| formula | symmetry | case | theory | result | measured |
|---|---|---|---|---|---|
| SrCu$_2$SiAs | #107 | - | r2SCAN+rVV10 | density of states within about 0.2 eV of the Fermi level 0.224 states/eV per atom | - |
| rock-salt aluminum nitride | - | (001) plane strained biaxially by -3.6% | DFT-PBEsol | computed band gap 4.55 eV | unstrained AlN (2H, P63mc): band gap 6.2 eV (300 K) |
| Cs$_2$NaAlBr$_3$F$_3$ | #42 | - | DFT (LDA) | energy of formation -2.57 eV/atom | - |
| In3AlP3As | Amm2 | -2.4% biaxial strain in the (010) plane | DFT-PBEsol | computed smallest direct gap 0.875 eV | - |
| ordered Hg$_{0.4}$Zn$_{0.6}$S | #160 | +2% strain applied along the [11$\bar{2}$0] axis | MS0 | computed band gap 0.88 eV | - |
| FeCo3Al2 | P4/mmm | - | BLYP | net moment 0.85 μB/atom | - |
| Cd4SSeTe2 | P3m1, trigonal | - | r2SCAN+D3(BJ) | mean electron mass 0.10 m_e | - |
| rock-salt hafnium carbide | - | - | OFR2 | density of states within about 0.2 eV of the Fermi level 0.134 states/eV per atom; Drude plasma energy (mean over directions) 3.575 eV; resistivity times mean free path, ρλ (mean over directions) 27.53 10⁻¹⁶ Ω m² | - |